Computed values

DFT-PBEsol predicts that cubic Gd₂O₃ has a lattice parameter a of 10.72 angstrom. When it is measured, a = 10.813 Å.